formula	case	method	remark	result
alpha-Al2O3	Pt_Al, charge -1, spin 1, about C3 symmetry, nucleus: Pt with 6 O at 2.09 to 2.22 Å, part of the defect and with the most spin	PBEsol on HSE06 geometries	transition-metal guests' couplings missed their lab check; much of the isotropic part may be the PAW potential's error; the orbital term is left out, and may be large	isotropic hyperfine interaction a_iso with platinum-195 -1063 MHz
wurtzite GaN co-doped with Mg (8.33% of cation sites) and Si (8.33% of cation sites)	(0001) layer under equibiaxial strain of +2%, one Ga40Mg4Si4N48 special quasi-random cell, domain-wall-free polarity inversion through the h-BN-like layered structure	r²SCAN+rVV10	this method missed its lab check; real films switch at far lower fields	intrinsic coercive field from the maximum slope of the switching path, forward 36.2 MV/cm; E_c,int from the path's maximum slope, backward direction 35.1 MV/cm